First-principles data

rev-vdW-DF2 gives TiCl4* + AlCl2* -> AlCl3* + TiCl3* on γ-TiAl(110) with Al termination a Ti-Cl distance in the transition state (breaking bond) of 3.24 Å, a Cl-Al distance in the transition state (forming bond) of 2.32 Å, a magnitude of the transition state's imaginary frequency (rigid slab) of 29 cm-1, a net Bader charge on the adsorbate in the transition state of -2.30 e and a zero-point correction to the forward barrier of -0.01 eV.
rev-vdW-DF2 predicts that the reaction Ti(N(CH3)2)2Cl* → Ti(N(CH3)2)2* + Cl* on Si-terminated C54-TiSi2(111) has a Ti-Cl distance in the transition state (breaking bond) of 3.32 Å, a magnitude of the transition state's imaginary frequency (rigid slab) of 47 cm-1, a net Bader charge on the adsorbate in the transition state of -0.37 e and a zero-point correction to the forward barrier of -0.04 eV.
rev-vdW-DF2 gives the reaction TiCp(NH)Cl* → TiCp(NH)* + Cl* on N/Ti-terminated TiN(100) a Ti-Cl distance in the transition state (breaking bond) of 3.43 Å, a magnitude of the transition state's imaginary frequency (rigid slab) of 64 cm-1, a net Bader charge on the adsorbate in the transition state of -0.65 e and a zero-point correction to the forward barrier of -0.03 eV.
rev-vdW-DF2 gives the conversion of adsorbed Al(CH<sub>3</sub>)<sub>2</sub>Cl and adsorbed TiCl<sub>4</sub> into adsorbed Al(CH<sub>3</sub>)<sub>2</sub>Cl<sub>2</sub> and adsorbed TiCl<sub>3</sub> on Al-terminated Al<sub>3</sub>Ti(110) (remark: close to its periodic image, so may depend on the cell's size) a Ti-Cl distance in the transition state (breaking bond) of 4.22 Å, a Al-Cl distance in the transition state (forming bond) of 3.02 Å, a magnitude of the transition state's imaginary frequency (rigid slab) of 41 cm-1, a net Bader charge on the adsorbate in the transition state of -2.11 e and a zero-point correction to the forward barrier of 0.03 eV.